Calculated properties

We ran TASK on fluorite-type Sn2Pt and found that its mean density of states in a window of roughly ±0.4 eV centred on EF is 0.283 states/eV per atom.
When VTiNb2S5O3 [Cm] is calculated with r2SCAN meta-GGA, the mean density of states in a window of roughly ±0.4 eV centred on EF is 0.278 states/eV per atom, the electron spin polarization in an energy window around EF is 49.46 % and the max. atomic spin moment ms is 1.524 μ_B.